Calculated properties

Formula; Case; Functional; Remark; Result
HCOOH on the (100) surface of rhodium; -; optB88-vdW//rev-vdW-DF2; the same calculation in rev-vdW-DF2 missed its lab check on binding energies; "Gibbs free energy change on adsorption (harmonic) at 200 °C and 10 Pa 0.35 eV; Gibbs free energy change on adsorption (harmonic) at 300 °C and 10 Pa 0.59 eV; Gibbs free energy change on adsorption (harmonic) at 400 °C and 10 Pa 0.82 eV"
AlClF2* on Al-terminated NiAl(100); -; r2SCAN+rVV10//rev-vdW-DF2; the same calculation in rev-vdW-DF2 missed its lab check on binding energies; "Gibbs free energy change on adsorption (harmonic) at 200 °C and 10 Pa -1.78 eV; Gibbs free energy change on adsorption (harmonic) at 300 °C and 10 Pa -1.52 eV; Gibbs free energy change on adsorption (harmonic) at 400 °C and 10 Pa -1.26 eV"
Al(C2H5)2Br on the Al-terminated (110) surface of D0₂₃ ZrAl3; -; rev-vdW-DF2; "this method missed its lab check on binding energies; some starts fell apart, so it may be short-lived"; "Gibbs free energy change on adsorption (harmonic) at 200 °C and 10 Pa -0.33 eV; Gibbs free energy change on adsorption (harmonic) at 300 °C and 10 Pa -0.05 eV; Gibbs free energy change on adsorption (harmonic) at 400 °C and 10 Pa 0.22 eV"
Al(Me-amd)Cl2 adsorbed on Al-terminated RuAl(100); Me-amd: N,N'-dimethylacetamidinate; r2SCAN+rVV10//rev-vdW-DF2; the same calculation in rev-vdW-DF2 missed its lab check on binding energies; Gibbs free energy change on adsorption (harmonic) at 400 °C and 10 Pa -0.22 eV
C2H4 adsorbate on the Hf/N-terminated HfN(100) facet; -; rev-vdW-DF2; this method missed its lab check on binding energies; "Gibbs free energy change on adsorption (harmonic) at 200 °C and 10 Pa 0.16 eV; Gibbs free energy change on adsorption (harmonic) at 300 °C and 10 Pa 0.40 eV; Gibbs free energy change on adsorption (harmonic) at 400 °C and 10 Pa 0.64 eV"
CH3N(CH3)CH2CHCH2 adsorbed on Al-terminated Ni2Al3(10-11); -; RPBE//rev-vdW-DF2; the same calculation in rev-vdW-DF2 missed its lab check on binding energies; "Gibbs free energy change on adsorption (harmonic) at 200 °C and 10 Pa 0.19 eV; Gibbs free energy change on adsorption (harmonic) at 300 °C and 10 Pa 0.51 eV; Gibbs free energy change on adsorption (harmonic) at 400 °C and 10 Pa 0.82 eV"
Al(CH3)2Cp adsorbed on Al/Cu-terminated θ-CuAl2(101); -; r2SCAN+rVV10//rev-vdW-DF2; the same calculation in rev-vdW-DF2 missed its lab check on binding energies; "Gibbs free energy change on adsorption (harmonic) at 200 °C and 10 Pa -0.09 eV; Gibbs free energy change on adsorption (harmonic) at 300 °C and 10 Pa 0.18 eV; Gibbs free energy change on adsorption (harmonic) at 400 °C and 10 Pa 0.46 eV"
Al(Me-amd)(CH3)2* on mixed Al/Ir-terminated IrAl(110); Me-amd: N,N'-dimethylacetamidinate; optB88-vdW//rev-vdW-DF2; the same calculation in rev-vdW-DF2 missed its lab check on binding energies; "Gibbs free energy change on adsorption (harmonic) at 200 °C and 10 Pa -0.28 eV; Gibbs free energy change on adsorption (harmonic) at 300 °C and 10 Pa 0.06 eV"
Hhfac adsorbed on Al/Cu-terminated η2-CuAl(001) (axes b < c < a); Hhfac: hexafluoroacetylacetone (enol); rev-vdW-DF2; this method missed its lab check on binding energies; "Gibbs free energy change on adsorption (harmonic) at 200 °C and 10 Pa -1.47 eV; Gibbs free energy change on adsorption (harmonic) at 300 °C and 10 Pa -1.16 eV; Gibbs free energy change on adsorption (harmonic) at 400 °C and 10 Pa -0.86 eV"
CO adsorbate on the Si/Ti-terminated Ti5Si3(0001) facet; -; RPBE//rev-vdW-DF2; "the same calculation in rev-vdW-DF2 missed its lab check on binding energies; the program warned about an electronic state"; "Gibbs free energy change on adsorption (harmonic) at 200 °C and 10 Pa -0.57 eV; Gibbs free energy change on adsorption (harmonic) at 300 °C and 10 Pa -0.32 eV; Gibbs free energy change on adsorption (harmonic) at 400 °C and 10 Pa -0.08 eV"
SiCl3OCH(CH2N(CH3)2)(CH3) adsorbed on Ni/Si-terminated NiSi(010) (axes b < a < c); -; rev-vdW-DF2; "this method missed its lab check on binding energies; the surface itself rearranges"; "Gibbs free energy change on adsorption (harmonic) at 200 °C and 10 Pa 0.08 eV; Gibbs free energy change on adsorption (harmonic) at 300 °C and 10 Pa 0.38 eV; Gibbs free energy change on adsorption (harmonic) at 400 °C and 10 Pa 0.67 eV"
cyclo[CH2CH2CH2CHCH] adsorbed on Mo/N-terminated β-Mo2N(001); -; r2SCAN+rVV10//rev-vdW-DF2; the same calculation in rev-vdW-DF2 missed its lab check on binding energies; "Gibbs free energy change on adsorption (harmonic) at 200 °C and 10 Pa -0.56 eV; Gibbs free energy change on adsorption (harmonic) at 300 °C and 10 Pa -0.27 eV; Gibbs free energy change on adsorption (harmonic) at 400 °C and 10 Pa 0.01 eV"
CH3CHCH2 adsorbed on Ir(100); -; optB88-vdW//rev-vdW-DF2; the same calculation in rev-vdW-DF2 missed its lab check on binding energies; "Gibbs free energy change on adsorption (harmonic) at 200 °C and 10 Pa -0.34 eV; Gibbs free energy change on adsorption (harmonic) at 300 °C and 10 Pa -0.07 eV; Gibbs free energy change on adsorption (harmonic) at 400 °C and 10 Pa 0.19 eV"
cyclo[CH(SiI3)CHCHCHCH] species on Si-terminated ZrSi2(021) (indexed in the c < a < b cell); -; optB88-vdW//rev-vdW-DF2; the same calculation in rev-vdW-DF2 missed its lab check on binding energies; "Gibbs free energy change on adsorption (harmonic) at 200 °C and 10 Pa -0.19 eV; Gibbs free energy change on adsorption (harmonic) at 300 °C and 10 Pa 0.14 eV; Gibbs free energy change on adsorption (harmonic) at 400 °C and 10 Pa 0.46 eV"
Mo(PF3)6* on Si-terminated Mo5Si3(110); -; optB88-vdW//rev-vdW-DF2; the same calculation in rev-vdW-DF2 missed its lab check on binding energies; "Gibbs free energy change on adsorption (harmonic) at 200 °C and 10 Pa 0.70 eV; Gibbs free energy change on adsorption (harmonic) at 300 °C and 10 Pa 0.98 eV; Gibbs free energy change on adsorption (harmonic) at 400 °C and 10 Pa 1.25 eV"
SiBr2I2* on tetragonal MoSi2(110) (Mo/Si termination); -; r2SCAN+rVV10//rev-vdW-DF2; the same calculation in rev-vdW-DF2 missed its lab check on binding energies; "Gibbs free energy change on adsorption (harmonic) at 200 °C and 10 Pa -1.47 eV; Gibbs free energy change on adsorption (harmonic) at 300 °C and 10 Pa -1.20 eV; Gibbs free energy change on adsorption (harmonic) at 400 °C and 10 Pa -0.93 eV"